HSE06 hybrid DFT gives trigonal yttrium oxyfluoride a largest principal value of the lattice thermal conductivity tensor at 300 K (HSE06, phonon BTE) of 7.05 W/(m K). r2SCAN meta-GGA predicts that Ti5Al2Sn (I4/mmm) has a calculated density of 4.99 g/cm3, an energy above the lowest-energy combination of other phases of 9 meV atom⁻¹ and a DOS at EF of 0.67 per eV per atom. r2SCAN with the coupling to phonons gives Hf3Ge2 (P4/mbm) a γ (r2SCAN) of 11.21 mJ/(mol K²). r2SCAN meta-GGA gives a Cu2GeSeS2(010) slab (Imm2) a workfunction of 4.6 eV. r2SCAN with the coupling to phonons predicts that HfZrMo4 (F-43m) has a γ (r2SCAN) of 8.87 mJ/(mol K²). Meep, on r2SCAN with the gap of HSE06 predicts that BiScO4 (P2/c) has a flat-lens zone efficiency η under 365 nm illumination of 23.2 %. r2SCAN meta-GGA predicts that Na2Bi4O7 (C2/c) has a magnetization M of 0.0 μ_B/atom. HSE06 hybrid DFT gives CaBi4O9 (P2/c) a computed direct gap Eg^dir of 2.38 eV and a computed band gap with SOC of 2.10 eV. r2SCAN meta-GGA predicts that LaMnSbO6 (Pna21) has a calculated density of 6.26 g/cm3, an energy above the lowest-energy combination of other phases of 65 meV atom⁻¹ and a cohesive energy of 5.34 eV per atom. DD-RSH-CAM with spin-orbit coupling predicts that LuCuO2 (R-3m) has a computed smallest vertical gap relative to the band gap Eg, both from DD-RSH-CAM of 0.35 eV. Boltzmann equation in r2SCAN gives Lu6UO12 (R-3) a r2SCAN BTE coherent share of κ_lat at 300 K of 8.65 %, a r2SCAN anisotropy ratio (max/min) of the lattice thermal conductivity κL at 300 K of 1.37, a smallest principal value of the lattice thermal conductivity tensor at 300 K calculated with the r²SCAN functional of 4.58 W/(m K) and a r2SCAN average phonon linewidth-to-frequency ratio at 300 K of 2.1 %. Boltzmann equation in the hybrid HSE06, with Al's mass set to 69.7 predicts that Al3O3N (R-3m) (temperature: 300, mass of: Al, mass: 69.7) has an average lattice thermal conductivity at 300 K from the Boltzmann transport equation (HSE06, mass of one element changed) of 31.82 W/(m K), a lattice thermal conductivity along the most conductive direction at 300 K from the Boltzmann transport equation (HSE06, atomic mass of one element changed) of 33.85 W/(m K), a lowest directional κL at 300 K from the HSE06 phonon Boltzmann transport equation with one element's mass modified of 30.81 W/(m K), a κL,max/κL,min at 300 K (HSE06 phonon BTE, mass of one element altered) of 1.10, an isotopically pure κ_lat at 300 K (orientational average, phonon BTE, HSE06, mass substitution on one element) of 31.83 W/(m K) and a HSE06-BTE average phonon linewidth normalized by frequency at 300 K with mass substitution on one element of 1.20 %. HSE06 hybrid DFT predicts that Na3LiTeO5 (P-1) has a lattice thermal conductivity along the a axis at 300 K from the Boltzmann transport equation with HSE06 of 2.98 W/(m K), a HSE06-BTE κl ∥ b at 300 K of 3.35 W/(m K), a κL,c (300 K, BTE, HSE06) of 2.41 W/(m K), a Λ50 at 300 K (phonon BTE, HSE06) of 22.7 nm, an average lattice thermal conductivity without isotope scattering at 300 K from the Boltzmann transport equation using HSE06 of 2.96 W/(m K) and a four-phonon scattering fraction for heat-carrying phonons at 300 K (BTE, HSE06) of 9.6 %. r2SCAN+rVV10 predicts that strontium aluminum fluoride (P21/c) has a B0 of 76 GPa. r2SCAN meta-GGA predicts that ScCoP (Pnma) has a computed VBM–CBM gap of 0.0 eV. r2SCAN meta-GGA gives cubic perovskite BaMoO3 (Pm-3m) an energy width ΔE of the transparent range above the lowest plasmon resonance of 1.29 eV, a chroma in the L*a*b* color space of 72, a L* colour parameter of 75, a color coordinate a* of -2, a CIE 1976 colour parameter b* of 72 and a smallest eigenvalue of the plasma frequency tensor of 1.80 eV. G0W0@r2SCAN predicts that BeSnAsP (Cc) has an onset energy of fast electron-initiated impact ionization (G0W0) of 5.47 eV, a computed Eg (G0W0, as used in the ionization rates) of 1.57 eV, a G0W0 onset energy for rapid impact ionization by hot holes of 4.7 eV and a G0W0 electron lifetime at 15 eV above the CBM of 0.53 fs. r2SCAN meta-GGA gives SrAu2Al2 (P4/nmm) a B0 of 82 GPa. r2SCAN meta-GGA predicts that Li2ZrP2 (P-3m1) has a calculated density of 3.25 g/cm3, an energy above the lowest-energy combination of other phases of -22 meV atom⁻¹, a cohesive energy of 4.22 eV per atom and a DOS at EF of 0.03 per eV per atom. an optimally tuned hybrid (PBE-based) gives Ba4Zr3O10 (I4/mmm) an optimally tuned αSR of 24.1 % and a WF spread Ω for the orbital used to tune the hybrid of 1.74 Å². HSE06 hybrid DFT predicts that thortveitite-type zinc pyrophosphate has a static dielectric constant κ of 18. In experiments on Zn2P2O7 (α, C2/c), the static permittivity is 7.5 (ceramic, microwave frequency). r2SCAN meta-GGA predicts that Sc2Rh3In (P-3m1) has a shear modulus of 73 GPa and a Young's modulus of 190 GPa. r2SCAN meta-GGA predicts that Sr2CuCoN2 (P42/mnm) has a shear modulus of 46 GPa and a Young's modulus of 118 GPa. r2SCAN+U+rVV10 gives LaMoO3 (Pnma) (remark: without scattering by spins) a κL along a at 300 K (BTE, r2SCAN+U) of 5.44 W/(m K), a lattice thermal conductivity along the b axis at 300 K (BTE, r2SCAN+U) of 5.20 W/(m K), a κph ∥ c (300 K, BTE, r2SCAN with Hubbard U) of 5.59 W/(m K), an average lattice thermal conductivity of the isotopically pure crystal at 300 K (BTE, r2SCAN+U) of 5.46 W/(m K) and a r2SCAN+U Boltzmann-transport lattice thermal conductivity κl along the highest-κ direction at 300 K of 5.59 W/(m K). r2SCAN meta-GGA gives Gd2MoO6 (P212121) an average volume per atom of 13 A^3/atom. r2SCAN meta-GGA gives Pd6GaAl (P4/mmm) a calculated density of 10.45 g/cm3, an energy above the lowest-energy combination of other phases of 55 meV atom⁻¹, a cohesive energy of 4.40 eV per atom and a DOS at EF of 0.78 per eV per atom. r2SCAN+rVV10 with the gap of HSE06, with independent particles gives baddeleyite-type tantalum oxynitride (gap: HSE06, wavelength: 633, pitch: 285, height: 948) a refractive index n of the film at 633 nm of 2.79 and an imaginary refractive index k of the film at 633 nm of 0.00. Boltzmann equation in r2SCAN, with Ba's mass set to 300 predicts that Ba3Ir2O9 (R-3c) (temperature: 300, mass of: Ba, mass: 300.0) has an average frequency-normalised phonon broadening at 300 K from Boltzmann transport in r2SCAN with a modified mass for one element of 2.05 %, a wave-like tunneling fraction of the lattice thermal conductivity at 300 K from the Boltzmann transport equation in r2SCAN with the mass of one element altered of 10.96 %, a r2SCAN BTE 4ph share of heat-carrying phonon scattering at T = 300 K with mass substitution on one element of 14.2 % and a κ-weighted median phonon MFP at 300 K with mass substitution on one element (Boltzmann transport, r2SCAN meta-GGA) of 16.2 nm. HSE06 hybrid DFT gives cubic perovskite cesium calcium fluoride a computed direct gap Eg^dir of 9.25 eV and a computed band gap with SOC of 9.17 eV. r2SCAN meta-GGA gives the (100) surface of SrLa2Te4 (I-42d) an E_surf of 0.5 J/m2. r2SCAN+rVV10 predicts that Zn2BeO3 (Imm2) has a calculated density of 5.29 g/cm3, an energy above the lowest-energy combination of other phases of 60 meV atom⁻¹ and a cohesive energy of 4.69 eV per atom. r2SCAN meta-GGA predicts that O3-NaCrO2 (R-3m) has an average volume per atom of 10 A^3/atom.